- La4Ge2SSe [Cmmm, No. 65], under an applied pressure of 0.5 GPa: DFT-r2SCAN maximum distance from La to its first-shell neighbors 3.102 angstrom, volume change -0.744 %